Calculated properties

The recoil ejection of Hf from the surface of hydroxylated monoclinic HfO2(-111) (2.3 terminal and 2.3 bridging OH per nm²) with OH replaced by F at 4.6 per nm² (Hf pushed directly away from the surface along its normal, 5 Hf-O and 2 Hf-F bonds holding it, 1.19 Å beneath the uppermost atom, 1.31 nm² cell at 0 K) was studied in PBEsol on r²SCAN geometries (remark: not checked against measurements), where its unrelaxed removal energy of neutral Hf (all atoms fixed) equals 25.62 eV.